DFT results

Mn substituting for Sc at the coincidence interface of Al3Sc(111) with Ta-terminated WC-type TaN(0001), one solute atom per 0.87 nm², matched at 1:4 surface cells, rotated by 0°, TaN strained by -1.6% and -1.6% | DFT-PBEsol (remark: not checked against measurements; an idealized interface, with no sites tried inside the TaN) | lowest segregation energy, referenced to a substitutional site in bulk Al3Sc (negative values favour segregation): -0.63 eV